According to DFT-r2SCAN, ErIrSi (space group Pnma) has a mean interband ε2 from 800 to 2500 nm of 22.
At the DFT-r2SCAN level, Y2Pd3Ag4 (space group C2/m) shows a mean interband ε2 from 800 to 2500 nm of 28.
According to r²SCAN+rVV10, tetragonal SmAuSb$_2$ (space group P4/nmm) has a mean interband ε2 from 800 to 2500 nm of 21.
At the DFT-r2SCAN level, Ba2Mg3InGe4 (space group P-4m2) shows a mean interband ε2 from 800 to 2500 nm of 7.9.
According to DFT-r2SCAN, monoclinic Rh$_4$Ir$_3$Zn (space group C2/m) has a mean interband ε2 from 800 to 2500 nm of 115.
According to r²SCAN+rVV10, Y4AuTe3 (space group Cmmm) has a mean interband ε2 from 800 to 2500 nm of 18.
At the DFT-r2SCAN level, tetragonal Ta$_3$Fe$_2$Ru (space group P4/mmm) shows a mean interband ε2 from 800 to 2500 nm of 35.
According to DFT-r2SCAN, tetragonal CaY$_3$Zn$_4$ (space group P4/mmm) has a mean interband ε2 from 800 to 2500 nm of 20.